1. CsTiOF3 in Pmmm, no. 47: r2SCAN+rVV10 density 4.38 g/cc, cohesive energy per atom 5.33 eV atom⁻¹
2. Ag2ZnCl4 in Pmn21, no. 31: r2SCAN+rVV10 density 4.19 g/cc, decomposition energy (negative if stable) 36 meV atom⁻¹, cohesive energy per atom 2.85 eV atom⁻¹
3. silver tetraiodobismuthate in Imma, no. 74: r2SCAN+rVV10 density 6.00 g/cc, decomposition energy (negative if stable) 18 meV atom⁻¹, cohesive energy per atom 2.34 eV atom⁻¹
4. BiHg2F5 in Amm2: optB86b-vdW density 8.53 g/cc
5. ThP2 in Pnma: r²SCAN density 7.39 g/cc, decomposition energy (negative if stable) 29 meV atom⁻¹, cohesive energy per atom 5.48 eV atom⁻¹, DOS at the Fermi level 0.11 per eV per atom
6. Zr2Zn3Ga3 in Fmmm, no. 69: r²SCAN density 7.43 g/cc, decomposition energy (negative if stable) -12 meV atom⁻¹, cohesive energy per atom 3.55 eV atom⁻¹, DOS at the Fermi level 0.25 per eV per atom
7. PbInNbS2 in R3m: r²SCAN density 6.90 g/cc, decomposition energy (negative if stable) 17 meV atom⁻¹, cohesive energy per atom 4.33 eV atom⁻¹, DOS at the Fermi level 0.22 per eV per atom
8. Cs2CdGeTe4 in I-42m: r2SCAN+rVV10 density 5.28 g/cc, cohesive energy per atom 2.88 eV atom⁻¹